1. VRh2Pd2 [#65]: r2SCAN meta-GGA volume 14.0 Å³ per atom